DFT results

formula  symmetry  theory  mean Al–neighbor distance (12 nearest neighbors) [Å]
AlIn3Sb2Bi2  No. 42  PBE+D3(BJ)  3.402